DFT results

crystal	space group	method	remark	energy of mixing from Sc3Hf2N4 and Sc3Ti2N4 in the R-3m structure [meV/atom]
Sc$_6$HfTi$_3$N$_8$	Cm, monoclinic	GAM	doubtful: it includes the strain energy of another functional's geometry	2.389